{"compound": "orthorhombic Cr7 Fe1 V1", "space_group": "No. 42", "method": "DFT-r2SCAN", "mean distance from Fe to its 8 nearest neighbours [Å]": 2.470}
{"compound": "rhombohedral Cr4 V3", "space_group": "No. 160", "system": "(11-20) surface, 6.1 Å slab", "method": "DFT-HSE06", "density of states within about 0.2 eV of the Fermi level [states/eV per atom]": 0.782}
{"compound": "orthorhombic Co1 Cr1 Cu1 S4", "space_group": "No. 16", "method": "optPBE-vdW", "volume [Å³/atom]": 20.7}
{"compound": "monoclinic B3 Co1 Fe1 Ni1", "space_group": "No. 8", "system": "neutral vacancy on the Ni sublattice (site 1 of 2), supercell of 36 atoms", "method": "DFT-PBEsol", "density of states within about 0.4 eV of the Fermi level [states/eV per atom]": 0.478, "spin polarisation near the Fermi level [%]": -1.37, "net spin moment of the cell [μB]": 3.562, "largest spin moment on one atom [μB]": 0.765}
{"compound": "monoclinic C2 Ge1 Si3", "space_group": "No. 8", "method": "DFT-PBEsol", "volume [Å³/atom]": 13.4}
{"compound": "monoclinic P1 Sb1 Sn1 Sr2", "space_group": "No. 11", "system": "(010) surface, 17.6 Å slab", "method": "DFT-HSE06", "electron affinity [eV]": 3.30}
{"compound": "monoclinic As1 In8 P6 Sb1", "space_group": "No. 6", "system": "neutral In self-interstitial, relative to the pure elements, supercell of 32 atoms", "method": "DFT-PBEsol", "remark": "doubtful", "formation energy [eV]": 2.64}
{"compound": "Heusler MnCo2Ge", "system": "Li incorporated on the Ge sublattice, 1 of 8 replaced", "method": "SevenNet-0 (machine-learned potential)", "substitution energy [eV]": 1.28}